Computed values

tetragonal Al2LaPtZn (P4/nmm)
functional: r2SCAN
abs(CQ) for Zn: 14.0 MHz
highest Zn NQR frequency: 4.20 MHz

trigonal Ag2Al2LaMg (P-3m1)
functional: r2SCAN
abs(CQ) for Mg: 0.743 MHz
highest Mg NQR frequency: 0.223 MHz
EFG tensor eigenvalue Vzz for Ag: 2.49 ×10²¹ V/m²
electric field gradient asymmetry η at the silver nucleus: 0.00
EFG tensor eigenvalue Vzz for Al: 1.32 ×10²¹ V/m²
electric field gradient asymmetry η at the aluminum nucleus: 0.00

monoclinic Ag2MnO8SrV2 (C2/c)
functional: r2SCAN+U
abs(CQ) for V: 2.02 MHz
highest V NQR frequency: 0.417 MHz

rhombohedral Al3Mg2Sn (R-3m)
functional: r2SCAN
abs(CQ) for Al: 8.06 MHz
highest Al NQR frequency: 2.38 MHz